Computed values

compound  symmetry  system  method  remark  result
Ti4AuZnC2  P-6m2  Sn substituting for Zn, 1 in 4  r²SCAN  -  lattice constant a 3.066 Å; lattice constant c 13.68 Å; mean distance from the doped site to its 12 nearest neighbours 2.992 Å; change in volume per atom 1.140 %
In4GaAlSb6  P3m1  -  PET-MAD-S 1.6 (machine-learned potential)  -  shear modulus (Hill average) 22.82 GPa; Young's modulus (Hill average) 58.53 GPa; elastic constant C11 79.41 GPa; elastic constant C12 29.22 GPa; elastic constant C13 24.75 GPa; elastic constant C33 86.99 GPa
cubic TiAl3  -  Ru_Ti, 25% Ru substitution  PBEsol  -  density of states within about 0.4 eV of the Fermi level 0.519 states/eV per atom
ordered Cs0.75Rb0.25BiH  P1  -  r²SCAN  -  formation energy -0.3 eV/atom
VW2Si6(001) slab  C222  thickness t = 19.3 Å  LDA  doubtful: it includes the strain energy of another functional's geometry  surface energy 2.4 J/m2
Lu2Ge2O7  C2/m  neutral Ge vacancy, 33-atom cell, from the pure elements  MACE-MPA-0+D3(BJ) (machine-learned potential)  -  formation energy 11.9 eV
Na3Ca2TaO6  Fddd  N_O (site 1 of 2), on 1 of 12 sublattice sites  r²SCAN+rVV10  -  substitution energy 5.5 eV
KNaC2  Pnma  (010) surface, 8.2 Å film  SCAN+rVV10  -  ionization energy 4.8 eV
Tl2Cu2SnSe4(110) slab  Fmm2  thickness t = 16.0 Å  HISS  doubtful: the cells may differ in a second way, such as a distortion that only some of them made, so their differences needn't come from the stated change  calculated smallest direct gap 1.758 eV
NbO2  Cmcm  -  r²SCAN  doubtful: two programs disagree under PBEsol  lattice constant c 5.768 Å
Au2Ag8Zn  C2/m  -  HSE06  -  calculated band gap 0.0 eV
ordered Cd0.5Hg0.5Te(11-20) slab  P3m1  thickness t = 4.6 Å  PBEsol  -  calculated band gap 1.9 eV
ordered Cd0.5Hg0.5S0.25Se0.75(11-20) slab  P3m1  thickness t = 8.6 Å  HISS  -  calculated smallest direct gap 2.289 eV
Sr3PbTe4  P4/mmm  -  r²SCAN+rVV10  -  calculated band gap 1.7 eV
MoRhPt  I4mm  -  PBEsol  without LO-TO splitting  highest zone-center phonon frequency 253 cm-1
Ti3WAl2  P4/mmm  Mo_W, on 1 of 4 sublattice sites  MS1  doubtful: it includes the strain energy of another functional's geometry  substitution energy -0.2 eV
ilmenite SnTiO3  -  freestanding sheet, thickness 1 layer  HSE06  -  calculated smallest direct gap 3.656 eV
YPd2Sn  -  film with its surfaces parallel to the (110) planes, approx. thickness 7 Å, Rh instead of the outermost Pd  r²SCAN  -  density of states within about 0.2 eV of the Fermi level 0.675 states/eV per atom
BaMg2S3  Immm  Se_S (6-fold site), on 1 of 27 sublattice sites  evGW0@r²SCAN  -  calculated widest gap near the Fermi level 3.478 eV; calculated gap between filled and empty levels 3.478 eV
Au3Ag7Zn  P3  Li_Au, on 1 of 9 sublattice sites  HSE06  doubtful  density of states within about 0.4 eV of the Fermi level 0.212 states/eV per atom
VMoRu  P4/nmm  Cr_V, on 1 of 8 sublattice sites  r²SCAN  -  lattice constant a 3.027 Å; lattice constant c 9.266 Å; mean distance from the doped site to its 8 nearest neighbours 2.571 Å; change in volume per atom -0.364 %
Ca2Au3InGa4  P-4m2  Zn_In, on 1 of 4 sublattice sites  r²SCAN  -  lattice constant a 4.298 Å; lattice constant c 11.11 Å; mean distance from the doped site to its 8 nearest neighbours 2.780 Å; change in volume per atom -1.113 %
Ti2MoAu(110) slab  Fm-3m  thickness t = 11.1 Å  TM  doubtful: it includes the strain energy of another functional's geometry  surface energy 2.4 J/m2
Pd5Au7  -  film with its surfaces parallel to the (100) planes, thickness ≈ 13 Å, indexed as {10-12} in the underlying hexagonal cell  HISS  -  density of states within about 0.2 eV of the Fermi level 0.256 states/eV per atom